DFT results

B1 Fe1 Ta1(11-21) surface (P-62m) by r2SCAN -> surface formation energy 3.28 J/m^2
Ce1 Co9 Ge4 (I4/mcm) by r2SCAN (remark: the magnetic order is undecided) -> maximum atomic magnetic moment μ_max 1.85 μB, μ_0M_s 0.88 T, magnitude of the spin polarisation of the Fermi-level density of states 3 %, energy of the lowest non-ferromagnetic order relative to the ferromagnetic state 5 meV per magnetic atom